r2SCAN predicts that Sc2Au6Zn (P42/mnm) has an unscreened free-electron (Drude) plasma energy of 4.02 eV, a minimum unscreened plasma energy over polarizations of 3.74 eV, a lowest plasmon excitation energy of 11.27 eV, a −ε′/ε″ (633 nm) of 0.72, a solar absorptance of an opaque sample of 36 % and a luminous transmittance of a 10 nm thick film of 34 %.
HSE06 predicts that C27H24FeN2 (No. 1) has a computed minimum direct band gap of 3.57 eV and a bandgap calculated with spin–orbit coupling (SOC) of 3.52 eV.
r2SCAN predicts that Pd8Pt2Te (No. 12) has a N(EF) including spin-orbit coupling of 0.99 per eV per atom.
r2SCAN+rVV10 gives Y4PTeSe2 (P2/m) a formation energy from the elements of -1.9 eV/atom.
r2SCAN+U predicts that KGdCuO3 (C2/m) has a minimum Cu–O interatomic distance of 1.92 angstrom, a minimum Gd–O interatomic distance of 2.30 angstrom and a minimum K–O interatomic distance of 2.65 angstrom.
r2SCAN+rVV10 gives C11H10F3IN2O3S (No. 2) a ⟨q_Bader⟩(C) of 0.34 e, a ⟨q_Bader⟩(H) of 0.12 e, a ⟨q_Bader⟩(O) of -1.40 e, a ⟨q_Bader⟩(N) of -1.34 e, a ⟨q_Bader⟩(S) of 3.52 e and a ⟨q_Bader⟩(I) of 0.47 e.
r2SCAN predicts that NiTi4Zr (No. 123) has a DOS at EF of 0.97 per eV per atom.
r2SCAN gives GaMgScSn (No. 47) a minimum Mg–Sn interatomic distance of 3.03 angstrom and a minimum Sc–Ga interatomic distance of 3.03 angstrom.
r2SCAN+U+rVV10 gives C4H6FeO6 (P212121) an elastic stiffness C44 of 14.7 GPa, an elastic stiffness C55 of 14.8 GPa and an elastic stiffness C66 of 19.7 GPa.
r2SCAN predicts that Co2PtRh (No. 139) has a computed energy gap of 0.0 eV.
r2SCAN+rVV10 gives H4S3Sr (No. 26) a Bader volume averaged over Sr sites of 19.0 Å3, a Bader volume averaged over H sites of 6.1 Å3 and a Bader volume averaged over S sites of 29.8 Å3.
r2SCAN predicts that Mo2NaNpO8 (No. 82) has a minimum Mo–O interatomic distance of 1.78 angstrom, a minimum Np–O interatomic distance of 2.44 angstrom and a minimum Na–O interatomic distance of 2.50 angstrom.